Computed values

the gas-phase reaction CH3C(CH3)NC(CH3)O → CH3C(CH3)N + CH3CO by a collision-limit estimate on r2SCAN-D4//PBE0-D3(BJ) with Lindemann falloff (remark: not checked against measurements) → log10 of the upper-bound rate coefficient in s⁻¹ (300 °C, 100 Pa N$_2$ buffer gas) -8.3
gas-phase reaction Al(CH3O)(CH3)2 → Al(CH3O)(CH3) + CH3 by a collision-limit estimate on PBE0-D3(BJ) with Lindemann falloff (remark: not checked against measurements) → log10 of the upper-bound rate coefficient in s⁻¹ (300 °C, 100 Pa N$_2$ buffer gas) -12.4
gas-phase reaction SiCl4 → SiCl3 + Cl by a collision-limit estimate on ωB97M(2)//PBE0-D3(BJ) with Lindemann falloff (remark: not checked against measurements) → log10 of the upper-bound rate coefficient in s⁻¹ (300 °C, 100 Pa N$_2$ buffer gas) -24.9
gas-phase reaction WO2F → WO2 + F by a collision-limit estimate on ωB97M-V//PBE0-D3(BJ) with Lindemann falloff (remark: not checked against measurements; spin-contaminated) → log10 of the upper-bound rate coefficient in s⁻¹ (300 °C, 100 Pa N$_2$ buffer gas) -40.9